| formula | space group | method | real part of the dielectric function at 633 nm | imaginary relative permittivity (2nk) at 633 nm |
|---|---|---|---|---|
| intermetallic NiCu4Ga | C2/m | r2SCAN | -12 | 17 |
| CaZnAl3 | I-4m2 | r2SCAN | 6.5 | 31 |
| titanium ruthenium carbide (TiRuC) | P-62m | r2SCAN | 21 | 25 |
| silver gold antimonide (AgAuSb) | F-43m | r2SCAN | -1.7 | 7.6 |